First-principles data

| compound | symmetry | method | formation energy [eV/atom] |
|---|---|---|---|
| S1 Sb2 Te2 | Cm, #8 | r2SCAN+D3(BJ) | -0.14 |